According to PBEsol (partly with r2SCAN force constants) + T-matrix and Boltzmann transport, B on Si's site in beta-Si3N4 (P63/m) (charge -1, no free-carrier scattering, 1e20 defects/cm³, averaged over directions) (remark: the same calculation in r2SCAN missed its lab check on dopants that give free carriers; the defect's scattering is probably a little low; this method makes the pure crystal's conductivity far too high; a defect's relative effect may be much too large) has a reduction of the lattice thermal conductivity at 300 K of 16 %. According to HSE06 (partly with r2SCAN force constants) + T-matrix and Boltzmann transport, the Sb_C defect in 4H-silicon carbide (4H polytype, hexagonal (h) C site, neutral, 1 unpaired electron, 1e20 defects/cm³, averaged over directions) (remark: the same calculation in r2SCAN missed its lab check; leaves out scattering by the defect's spin or reorientation; from a small supercell, whose images affect the defect strongly) has a reduction of the lattice thermal conductivity at 300 K of 68 % and an added thermal resistivity at 300 K of 4.6 m K/kW. At the PBEsol (partly with r2SCAN force constants) + T-matrix and Boltzmann transport level, the B_Al defect in wurtzite aluminum nitride (neutral, 1e20 defects/cm³, averaged over directions) (remark: the same calculation in r2SCAN missed its lab check) shows a reduction of the lattice thermal conductivity at 300 K of 25 % and an added thermal resistivity at 300 K of 1.1 m K/kW. According to PBEsol (partly with r2SCAN force constants) + T-matrix and Boltzmann transport, W on Ge's site in zinc-blende GeSi (F-43m) (ordered model, neutral, 2 unpaired electrons, 1e20 defects/cm³) (remark: the same calculation in r2SCAN missed its lab check; leaves out scattering by the defect's spin or reorientation; from a small supercell, whose images affect the defect strongly; the real, disordered material conducts heat much less well) has a reduction of the lattice thermal conductivity at 300 K of 66 % and an added thermal resistivity at 300 K of 18 m K/kW. At the PBEsol (partly with r2SCAN force constants) + T-matrix and Boltzmann transport level, the Co_B defect in c-boron arsenide (charge -1, 3 unpaired electrons, no free-carrier scattering, 1e20 defects/cm³) (remark: the same calculation in r2SCAN missed its lab check on dopants that give free carriers; leaves out scattering by the defect's spin or reorientation; from a small supercell, whose images affect the defect strongly) shows a reduction of the lattice thermal conductivity at 300 K of 87 % and an added thermal resistivity at 300 K of 5.4 m K/kW. At the r2SCAN + T-matrix and Boltzmann transport level, the F_i defect in diamond (carbon) (neutral, 1 unpaired electron, 1e20 defects/cm³) (remark: this method missed its lab check; leaves out scattering by the defect's spin or reorientation; rough, as an atom is too loosely held to be harmonic) shows a reduction of the lattice thermal conductivity at 300 K of 65 % and an added thermal resistivity at 300 K of 0.78 m K/kW. According to r2SCAN + T-matrix and Boltzmann transport, Ta on B's site in BN (F-43m) (neutral, 2 unpaired electrons, 1e20 defects/cm³) (remark: this method missed its lab check; leaves out scattering by the defect's spin or reorientation) has a reduction of the lattice thermal conductivity at 300 K of 68 % and an added thermal resistivity at 300 K of 2.6 m K/kW. According to HSE06 (partly with r2SCAN force constants) + T-matrix and Boltzmann transport, Na on Hf's site in monoclinic HfO2 (P21/c) (charge -3, no free-carrier scattering, 1e20 defects/cm³, averaged over directions) (remark: the same calculation in r2SCAN missed its lab check on dopants that give free carriers; the defect's scattering is probably a little low; the host's anharmonic force constants fit less well than usual) has a reduction of the lattice thermal conductivity at 300 K of 20 % and an added thermal resistivity at 300 K of 20 m K/kW. According to r2SCAN + T-matrix and Boltzmann transport, the H_i defect in corundum (aluminum oxide) (charge -1, no free-carrier scattering, 1e20 defects/cm³, averaged over directions) (remark: this method missed its lab check on dopants that give free carriers; the defect's scattering is probably a little low) has a reduction of the lattice thermal conductivity at 300 K of 14 % and an added thermal resistivity at 300 K of 4.3 m K/kW. At the HSE06 (partly with r2SCAN force constants) + T-matrix and Boltzmann transport level, zinc vacancies in indium gallium zinc oxide (ZnInGaO4) (#160) (ordered model, charge -2, no free-carrier scattering, 1e20 defects/cm³, averaged over directions) (remark: the same calculation in r2SCAN missed its lab check on dopants that give free carriers; the defect's scattering is probably a little low; the real, disordered material conducts heat much less well; probably a little high, from the phonon mesh; a lower structure may have been missed; this charge state may not be the stable one) shows a reduction of the lattice thermal conductivity at 300 K of 25 % and an added thermal resistivity at 300 K of 13 m K/kW. At the r2SCAN + T-matrix and Boltzmann transport level, the Te_As defect in zinc blende gallium(III) arsenide (charge +1, no free-carrier scattering, 1e20 defects/cm³) (remark: this method missed its lab check on dopants that give free carriers; the defect's scattering is probably a little low) shows a reduction of the lattice thermal conductivity at 300 K of 24 % and an added thermal resistivity at 300 K of 7.4 m K/kW. At the HSE06 (partly with r2SCAN force constants) + T-matrix and Boltzmann transport level, the O_As defect in zinc blende aluminum arsenide (charge +1, O relaxed off the site, no free-carrier scattering, 1e20 defects/cm³) (remark: the same calculation in r2SCAN missed its lab check on dopants that give free carriers; the defect's scattering is probably a little low) shows a reduction of the lattice thermal conductivity at 300 K of 68 % and an added thermal resistivity at 300 K of 21 m K/kW. According to r2SCAN + T-matrix and Boltzmann transport, the B_Sn defect in tetragonal rutile stannic oxide (charge -1, B relaxed off the site, like an interstitial beside a vacancy, no free-carrier scattering, 1e20 defects/cm³, averaged over directions) (remark: this method missed its lab check on dopants that give free carriers; the defect's scattering is probably a little low) has a reduction of the lattice thermal conductivity at 300 K of 42 % and an added thermal resistivity at 300 K of 15 m K/kW. At the r2SCAN + T-matrix and Boltzmann transport level, the Cr_Ga defect in wurtzite gallium(III) nitride (#186) (charge +1, 2 unpaired electrons, no free-carrier scattering, 1e20 defects/cm³, averaged over directions) (remark: this method missed its lab check on dopants that give free carriers; the defect's scattering is probably a little low; leaves out scattering by the defect's spin or reorientation; the change in the bonds probably reaches beyond the atoms calculated) shows a reduction of the lattice thermal conductivity at 300 K of 21 % and an added thermal resistivity at 300 K of 1.1 m K/kW. At the PBEsol (partly with r2SCAN force constants) + T-matrix and Boltzmann transport level, the P_In defect in bixbyite indium(III) oxide (C2-symmetric In site, charge +2, no free-carrier scattering, 1e20 defects/cm³) (remark: the same calculation in r2SCAN missed its lab check on dopants that give free carriers; the defect's scattering is probably a little low) shows a reduction of the lattice thermal conductivity at 300 K of 37 % and an added thermal resistivity at 300 K of 47 m K/kW. At the r2SCAN + T-matrix and Boltzmann transport level, the F_P defect in 3C-gallium(III) phosphide (neutral, F relaxed off the site, like an interstitial beside a vacancy, 1e20 defects/cm³) (remark: this method missed its lab check) shows a reduction of the lattice thermal conductivity at 300 K of 69 % and an added thermal resistivity at 300 K of 21 m K/kW. At the r2SCAN + T-matrix and Boltzmann transport level, the Fe_i defect in diamond cubic silicon (charge +1, 3 unpaired electrons, no free-carrier scattering, 1e20 defects/cm³) (remark: this method missed its lab check on dopants that give free carriers; leaves out scattering by the defect's spin or reorientation; rough, as its electronic state depends on the k-points) shows a reduction of the lattice thermal conductivity at 300 K of 48 % and an added thermal resistivity at 300 K of 5.7 m K/kW. At the PBEsol (partly with r2SCAN force constants) + T-matrix and Boltzmann transport level, interstitial As in MgO (Fm-3m) (charge +3, no free-carrier scattering, 1e20 defects/cm³) (remark: the same calculation in r2SCAN missed its lab check on dopants that give free carriers; the defect's scattering is probably a little low) shows a reduction of the lattice thermal conductivity at 300 K of 47 % and an added thermal resistivity at 300 K of 16 m K/kW. At the HSE06 (partly with r2SCAN force constants) + T-matrix and Boltzmann transport level, the Al_i defect in ZB indium(III) phosphide (charge +3, no free-carrier scattering, 1e20 defects/cm³) (remark: the same calculation in r2SCAN missed its lab check on dopants that give free carriers; the defect's scattering is probably a little low) shows a reduction of the lattice thermal conductivity at 300 K of 66 % and an added thermal resistivity at 300 K of 27 m K/kW. At the HSE06 (partly with r2SCAN force constants) + T-matrix and Boltzmann transport level, the C_B defect in zinc blende boron phosphide (#216) (charge +1, no free-carrier scattering, 1e20 defects/cm³) (remark: the same calculation in r2SCAN missed its lab check on dopants that give free carriers) shows a reduction of the lattice thermal conductivity at 300 K of 6.5 % and an added thermal resistivity at 300 K of 0.13 m K/kW.